DFT results

Formula & Symmetry & Theory & Average volume per atom [Å3/atom] \\
\hline
intermetallic CoNiCuGa$_{2}$ & No. 156 & HSE06 & 13.2 \\